Experimentally, BaSe (cubic, Fm-3m) has an ionisation energy of 4.7 eV (298 K, photoelectric threshold).
Q: What does HSE06@PBE give for the (110) surface of rock-salt BaSe in Fm-3m (6.9 Å film)?
A: The E_vac − E_VBM is 4.08 eV.

Q: What does DFT-PBEsol give for the (010) surface plane of orthorhombic Pb3HgSeTe3 in Amm2, #38 (film thickness 6.1 Å)?
A: The nearest-neighbor distance averaged over all atoms is 2.816 Å, the z_max − z_min of the slab's atomic positions is 5.369 Å and the separation of the closest pair of atoms is 2.744 Å.

Task: estimate the DFT-PBE result for the (100) surface plane of tetragonal ordered ZnSe0.2Te0.8 in I-4, #82 (film thickness 18.9 Å).
Answer: E_vac − E_VBM 5.18 eV

Task: estimate the PET-MAD-S 1.6 (machine-learned potential) result for the (100) surface plane of FeB-type HfSi in Pnma, #62 (film thickness 13.7 Å).
Answer: E_surf 2.75 J m⁻²

Q: What does MACE-MPA-0 (machine-learned potential) give for monoclinic ordered Hf0.5Ti0.5SnS4 in C2/m, #12?
A: The incompressibility is 46 GPa.

Task: estimate the RPBE result for hexagonal KBi4O6I in P6/mmm, #191.
Answer: electron effective mass 0.32 m_e

Q: What does DFT-PBE give for P substituting for C (3-fold site) in WSiC2 in R3m (25% P)?
A: The unit-cell parameter a is 3.176 Å, the lattice constant c is 18.00 Å, the average of the 3 shortest interatomic distances from the doping site is 2.204 Å and the lattice volume change on a per-atom basis is 11.27 %.

Q: What does MACE-MPA-0 (machine-learned potential) give for orthorhombic Ga2BAs3 in Cmc2_1, #36?
A: The mean atomic volume is 20.1 Å³ per atom.

Q: What does DFT-r2SCAN give for the (11-20) surface plane of hexagonal ordered Ta0.5Nb0.5C in P-6m2, #187 (film thickness 7.3 Å)?
A: The N(E) within ~0.2 eV of EF is 0.449 states/eV per atom.

Task: estimate the DFT-PBEsol result for the neutral V(Mo) defect (next to 6 Se) in trigonal ordered W0.5Mo0.5SeTe in P3m1, #156 (36-atom cell, chemical potentials of the pure elements) (remark: doubtful: it includes the strain energy of another functional's geometry).
Answer: defect formation enthalpy ΔHf 5.02 eV

Task: estimate the DFT-PBE result for the (11-20) surface plane of trigonal ordered Mg0.25Cd0.5Zn0.25S in P3m1, #156 (film thickness 10.0 Å).
Answer: calculated min. direct gap 2.147 eV

Task: estimate the PET-OMAD-S+D3(BJ) (machine-learned potential) result for a sheet of Al2SeS in P-3m1 (3 layers).
Answer: cleavage energy Ecl 0.44 J m⁻²

Task: estimate the r2SCAN+D3(BJ) result for monoclinic Na3BSe3 in C2/c, #15.
Answer: hole effective mass (harmonic mean over directions) 1.408 m_e

Q: What does DFT-PBE give for the Pb(Nb) defect (site 5 of 5) in monoclinic ordered Ta0.375Nb0.625N in Pm, #6 (Pb doping level: 20%)?
A: The N(E) within ~0.4 eV of EF is 0.265 states/eV per atom.

Task: estimate the DFT-PBEsol result for hexagonal Ti4CdAlC2 in P-6m2, #187.
Answer: mean atomic volume 14.1 Å³ per atom

Q: What does MS2 give for the (11-20) surface plane of rhombohedral CaGa2As2 in R-3m, #166 (film thickness 4.0 Å)?
A: The E_vac − E_VBM is 4.21 eV.

Task: estimate the DFT (LDA) result for triclinic ordered ZrBr1.5Cl2.5 in P1, #1 (remark: doubtful: it includes the strain energy of another functional's geometry).
Answer: E_f -1.89 eV atom⁻¹

Q: What does DFT-PBEsol give for a neutral Mo-on-Se antisite in a sheet of MoSeTe (36-atom cell)?
A: The thickness between the outermost atoms is 3.569 Å, the mean outward NN displacement Δr around the defect is 0.012 Å and the maximum change in position of a host atom is 0.072 Å.

Task: estimate the DFT-r2SCAN result for the (11-20) surface plane of hexagonal ZrWN2 in P-6m2, #187 (film thickness 3.6 Å).
Answer: N(E) within ~0.2 eV of EF 0.457 states/eV per atom

Task: estimate the DFT-PBE result for the Sb(Te) defect in a sheet of WSTe (Sb doping level: 14.3%) (remark: doubtful: the moment doesn't fit the electron count, so bands are partly filled on this k-mesh).
Answer: net spin magnetic moment per cell 0.555 μ_B and maximum spin magnetic moment on a single atom 0.051 μ_B

Task: estimate the DFT-PBEsol result for trigonal K3NaTeSeO6 in P3, #143.
Answer: ρ 3.465 g cm⁻³, nearest-neighbor distance averaged over all atoms 2.082 Å, unit-cell parameter a 6.051 Å, lattice constant c 6.693 Å, mean bond length at the Te site for 3-fold coordination 1.877 Å and mean bond length at the Se site for 3-fold coordination 1.720 Å

Task: estimate the DFT-PBEsol result for the (11-20) surface of In2GaAl2As5 in R3m (6.2 Å film).
Answer: E_surf 0.68 J m⁻²

Q: What does DFT-PBEsol give for the neutral V(Hf) defect (site 1 of 2) in monoclinic Hf6C5 in C2/m, #12 (periodic cell with 33 atoms)?
A: The N(E) within ~0.4 eV of EF is 0.266 states/eV per atom.

Task: estimate the DFT-PBE result for orthorhombic Ti3Co2NiGe3 in Amm2, #38.
Answer: mean atomic volume 13.9 Å³ per atom

Q: What does DFT-PBEsol give for the (100) surface plane of orthorhombic In3PAs2 in Imm2, #44 (film thickness 8.5 Å)?
A: The E_vac − E_VBM is 5.02 eV.

Task: estimate the DFT-PBE result for the Al(Mg) defect in KMgF3 fluoroperovskite (1/7 substitution).
Answer: ΔE_sub 3.61 eV

Task: estimate the DFT-r2SCAN result for the neutral V(Si) defect (site 6 of 6) in tetragonal SnSi11 in P-4m2, #115 (Sn-rich environment, 24 atoms per supercell) (remark: doubtful: it includes the strain energy of another functional's geometry).
Answer: defect formation enthalpy ΔHf 3.85 eV

Task: estimate the DFT-PBE result for the neutral V(Cl) defect in rhombohedral Ni3PSn2Cl in R3m, #160 (periodic cell with 28 atoms).
Answer: mean outward NN displacement Δr around the defect -0.119 Å and maximum change in position of a host atom 0.293 Å

Q: What does DFT (LDA) give for the (11-20) surface plane of rhombohedral Li2ZrMoO6 in R-3, #148 (film thickness 5.1 Å)?
A: The E_vac − E_VBM is 7.26 eV.

Task: estimate the DFT-PBE result for monoclinic ordered PtS0.5SeTe0.5 in Cm, #8.
Answer: N(E) within ~0.2 eV of EF 0.232 states/eV per atom

Q: What does SevenNet-0 (machine-learned potential) give for Ca2PbF6 in P-3m1?
A: The incompressibility is 70 GPa.

Task: estimate the DFT-PBE result for Co substituting for Mn in KMn2As2 in I4/mmm (1 in 10).
Answer: N(E) within ~0.4 eV of EF 0.558 states/eV per atom, degree of spin polarisation around EF 11.13 %, net spin magnetic moment per cell 0.260 μ_B and maximum spin magnetic moment on a single atom 3.058 μ_B